Compound & System & Theory & Remark & Result \\
\hline
ZnF2 adsorbed on Mo(110) & - & rev-vdW-DF2 & this method missed its lab check; an adsorbate has partly split; some starts fell apart, so it may be short-lived & adsorption energy (negative if bound) -2.71 eV; formation energy (against Zn(s), HF(g) and H2(g)) -2.29 eV \\
SiO adsorbed on Rh(111) & - & RPBE//rev-vdW-DF2 & the same calculation in rev-vdW-DF2 missed its lab check & adsorption energy (negative if bound) -2.49 eV; formation energy (against H2O(g), SiH4(g) and H2(g)) -1.13 eV \\
H2O adsorbed on graphite(0001) & coverage 0.77 per nm², intact & RPBE-D3//r2SCAN+rVV10 & - & adsorption energy (negative if bound) -0.13 eV \\
EtOH adsorbed on TiN(111), with a full layer of NH in the places of the next N & coverage 1.08 per nm², intact & RPA@PBEsol//r2SCAN+rVV10 & not checked against measurements; an idealized termination & adsorption energy (negative if bound) -0.36 eV \\
adsorbed SiF$_{3}$N(CH$_{3}$)$_{2}$ on Si-terminated tetragonal WSi$_{2}$(112) & - & optB88-vdW//rev-vdW-DF2 & the same calculation in rev-vdW-DF2 missed its lab check & adsorption energy (negative if bound) -0.90 eV; formation energy (against CH4(g), NH3(g), SiH4(g), HF(g) and H2(g)) -3.68 eV \\
SiCl4 adsorbed on Si(100)-(2×1), with one Br on each dimer atom & coverage 0.85 per nm², intact & RPBE-D3//r2SCAN+rVV10 & not checked against measurements & adsorption energy (negative if bound) -0.28 eV \\
Cu(acac)2 adsorbed on Al-terminated θ-CuAl2(001) precovered with 15.9 Al per nm² & 1.83 nm² cell, acac: acetylacetonate & optB88-vdW//rev-vdW-DF2 & the same calculation in rev-vdW-DF2 missed its lab check on clean surfaces; a bond is so stretched that an adsorbate may be little more than its pieces; an adsorbed state may be short-lived; it may split as it lands & adsorption energy (negative if bound) -4.52 eV; change in adsorption energy from the clean surface (positive if weaker) 0.19 eV \\
HfCl$_{4}$ adsorbed on the hydroxylated bixbyite Y$_{2}$O$_{3}$ (111) surface (3.1 bridging OH nm⁻²) & coverage 0.52 per nm², intact & rev-vdW-DF2//r2SCAN+rVV10 & not checked against measurements; at best metastable, as a reacted form is lower in r2SCAN+rVV10; a bond of the surface opens & adsorption energy (negative if bound) -3.09 eV \\
trisilylamine adsorbed on Ru(0001), with a quarter layer of O in hcp hollows (2×2) & coverage 0.99 per nm², intact & rev-vdW-DF2 & not checked against measurements; at best metastable, as a reacted form is lower in r2SCAN+rVV10 & adsorption energy (negative if bound) -1.33 eV \\
hydroxylated monoclinic HfO$_{2}$(001) (7.6 bridging OH per nm²) with adsorbed ZrCl$_{4}$ & coverage 0.95 per nm², intact & ωB97M-V//r2SCAN+rVV10 & not checked against measurements & adsorption energy (negative if bound) -3.11 eV \\
H$_{2}$ adsorbed on the O-precovered (14.5 nm⁻²), Si-terminated (112) surface of tetragonal MoSi$_{2}$ & 1.24 nm² cell & rev-vdW-DF2 & this method missed its lab check on clean surfaces; the surface itself rearranges; the layer has a lower arrangement that the search missed; may include a further rebuilding of the surface & adsorption energy (negative if bound) -0.09 eV; change in adsorption energy from the clean surface (positive if weaker) -0.03 eV \\
H$_{2}$O on F-functionalized α-cristobalite SiO$_{2}$(101) (4.9 F per nm²) & coverage 0.61 per nm², intact & ωB97M-V//r2SCAN+rVV10 & not checked against measurements & adsorption energy (negative if bound) -0.33 eV \\